Calculated properties

Task: estimate the DD-PBE0 on HSE06 geometries result for S_C-V_Si in 4H-silicon carbide (4H polytype, charge 0, spin 1, on the hexagonal site of C and the hexagonal site of Si, about Cs symmetry, nucleus: Si with 4 C at 1.83 to 1.91 Å, 1.83 Å from the atom with the most spin, mean of 2 alike, the higher in isotropic coupling's size of 2 such).
Answer: net spin on the atom (in its Voronoi cell) 0.011 electrons

Q: What does PBEsol on HSE06 geometries give for Te_Si-Oᵢ in silicon (charge +1, spin 1/2, about Cs symmetry, nucleus: Si with 4 Si at 2.35 to 2.36 Å, 5.75 Å from the atom with the most spin, mean of 2 alike, the higher in isotropic coupling's size of 2 such) (remark: probably depends on the cell's size)?
A: The net spin on the atom (in its Voronoi cell) is 0.006 electrons.

Task: estimate the PBEsol on HSE06 geometries result for Hf_La-Y_La in hexagonal lanthanum(III) oxide in P-3m1, No. 164 (charge 0, spin 1/2, about C1 symmetry, nucleus: La with 7 O at 2.37 to 3.14 Å, with the most spin).
Answer: net spin on the atom (in its Voronoi cell) 0.127 electrons

Q: What does PBEsol on HSE06 geometries give for Hf on Si's site next to Hf on Si's site in alpha-quartz SiO2 in P3221 (charge -1, spin 1/2, about C1 symmetry, nucleus: Hf with 4 O at 1.95 to 1.98 Å, part of the defect and with the most spin)?
A: The net spin on the atom (in its Voronoi cell) is 0.364 electrons.

Q: What does DD-PBE0 on HSE06 geometries give for Lu_Hf-W_Hf in monoclinic hafnium dioxide (charge 0, spin 1/2, about C1 symmetry, nucleus: Hf with 7 O at 2.04 to 2.23 Å, 3.41 Å from the atom with the most spin)?
A: The net spin on the atom (in its Voronoi cell) is 0.006 electrons.

Q: What does DD-PBE0 on HSE06 geometries give for Al_Si-O_N in sinoite (disilicon dinitride oxide) (charge -1, spin 1/2, about C1 symmetry, nucleus: Al with 2 O at 1.71 to 1.74 Å and 2 N at 1.83 to 1.84 Å, part of the defect, 3.65 Å from the atom with the most spin) (remark: this charge is never the stable one)?
A: The net spin on the atom (in its Voronoi cell) is 0.000 electrons.

Task: estimate the PBEsol on HSE06 geometries result for Zn_Sn-Zn_Sn in rutile stannic oxide (charge -3, spin 1/2, about Cs symmetry, nucleus: Sn with 6 O at 2.00 to 2.10 Å, 2.1 Å from the atom with the most spin) (remark: a mean over unlike nuclei or directions; another electronic state than HSE06's).
Answer: net spin on the atom (in its Voronoi cell) -0.006 electrons

Task: estimate the DFT-HSE06 result for Mg_Ga-P_N in gallium(III) nitride (charge 0, spin 1/2, about C3v symmetry, nucleus: P with 3 Ga at 2.23 Å and 1 Mg at 2.49 Å, part of the defect and with the most spin).
Answer: net spin on the atom (in its Voronoi cell) 0.549 electrons, net s spin on the atom (in its PAW sphere) 0.013 electrons and net p spin on the atom (in its PAW sphere) 0.328 electrons

Q: What does r2SCAN on HSE06 geometries give for La_Hf-Y_Zr in ordered Hf₀.₅Zr₀.₅O₂ in Pc, No. 7 (polar orthorhombic phase, Hf and Zr in alternate (001) planes, charge -1, spin 1/2, about C1 symmetry, nucleus: Hf with 7 O at 2.02 to 2.22 Å, 2.2 Å from the atom with the most spin) (remark: this charge is never the stable one; the defect's images may have set the spin's place)?
A: The net spin on the atom (in its Voronoi cell) is -0.016 electrons.

Task: estimate the PBEsol on HSE06 geometries result for a Ni_Si center in zincblende Si₀.₅Ge₀.₅ in F-43m, No. 216 (an ordered alloy, charge -1, spin 1/2, about Cs symmetry, nucleus: Ge with 1 Ni at 2.29 Å and 3 Si at 2.35 to 2.43 Å, 2.29 Å from the atom with the most spin) (remark: not the lowest state that a search found; not HSE06's ground state).
Answer: net spin on the atom (in its Voronoi cell) 0.004 electrons

Task: estimate the DD-PBE0 on HSE06 geometries result for Li_Mg-Sc_Mg in magnesia (charge +1, spin 1/2, about Cs symmetry, nucleus: Sc with 6 O at 2.06 to 2.13 Å, part of the defect, 3.6 Å from the atom with the most spin) (remark: HSE06, which gave the structure, may spread the hole too far).
Answer: net spin on the atom (in its Voronoi cell) -0.001 electrons

Task: estimate the DFT-HSE06 result for a Sb_Ga center in gallium(III) phosphide (charge -1, spin 1/2, about C3v symmetry, nucleus: P with 4 Ga at 2.36 to 2.37 Å, 6.65 Å from the atom with the most spin, mean of 3 alike).
Answer: net spin on the atom (in its Voronoi cell) 0.010 electrons, net s spin on the atom (in its PAW sphere) 0.001 electrons, net p spin on the atom (in its PAW sphere) 0.003 electrons and net d spin on the atom (in its PAW sphere) 0.001 electrons